Calculated properties

| crystal | space group | functional | mixing energy relative to CaSn2S3 and CaSn2Se3 in the I4/mmm structure [meV atom⁻¹] |
|---|---|---|---|
| orthorhombic ordered CaSn2Se2.5S0.5 | Cmmm | rev-vdW-DF2 | 2.114 |